{"compound": "CdI2-type ZrSe₂", "system": "r2SCAN+rVV10 optimized structure", "experiment": "band gap = 1.2 eV", "method": "HSE06", "calculated VBM–CBM gap [eV]": 0.96}
{"compound": "wolframite InNbO₄", "method": "r²SCAN+rVV10", "calculated VBM–CBM gap [eV]": 3.79}